Calculated properties

Task: estimate the r2SCAN result for AgMg2GaTe4 (No. 121).
Answer: ρ 4.74 g/cm³, decomposition energy (negative if stable) 14 meV/atom and atomization energy per atom 2.96 eV atom⁻¹